crystal	space group	case	method	remark	average residual resistivity per at.% over crystal directions, dilute limit [μΩ cm per at.%]
Ni2Al3	P-3m1, #164	Ru_Ni defect	PBEsol + defect scattering theory	not checked against measurements	8.82